First-principles data

Crystal & Case & Theory & Remark & Result \\
\hline
the reaction Ru(C2H5)Cp(CO)2* + O* → Ru(C2H5)(CO)2* + cyclo[CH(O)CHCHCHCH]* on Ru(10-15) precovered with 5.9 O per nm² & 1.69 nm² cell & harmonic transition-state theory on r2SCAN+rVV10//rev-vdW-DF2 & the same calculation in rev-vdW-DF2 missed its lab check on clean surfaces' barriers; the layer rearranges into a higher form than its reference, and a lower one may exist; the barrier may be far too high, as the path may not begin at the reactant's lowest pose; the search may have missed a lower arrangement of the layer; a lower path, on which other bonds change too, may exist; the barrier may be too low, as DFT didn't follow the whole path; a lower path may have been missed; DFT didn't follow the whole path; may be too fast, as any rise to the separated fragments isn't counted & common logarithm of the rate constant of the forward reaction in s⁻¹ per site, at 200 °C and unit coverages -15.3; common logarithm of the rate constant of the forward reaction in s⁻¹ per site, at 300 °C and unit coverages -10.3; common logarithm of the rate constant of the forward reaction in s⁻¹ per site, at 400 °C and unit coverages -6.8 \\
the reaction acac* + H2O* → Hacac* + OH* on Rh(100) & Hacac: acetylacetone (enol), acac: acetylacetonate & harmonic transition-state theory on RPBE//rev-vdW-DF2 & - & common logarithm of the rate constant of the forward reaction in s⁻¹ per site, at 200 °C and unit coverages 6.2; common logarithm of the rate constant of the forward reaction in s⁻¹ per site, at 300 °C and unit coverages 6.9; common logarithm of the rate constant of the forward reaction in s⁻¹ per site, at 400 °C and unit coverages 7.4; 300 °C reverse rate constant per site at unit coverages, log10(k/s⁻¹) 8.0 \\